Task: estimate the rev-vdW-DF2 result for Zn4TeSSe2 (P3m1) (3/3 SL) (remark: doubtful: the gap is so narrow that the bands may be inverted).
Answer: mean electron mass 0.10 m_e

Q: What does PBEsol give for Mg2TeSe (P4/nmm) (2 + 2 superlattice) (remark: doubtful)?
A: The mean electron mass is 0.24 m_e.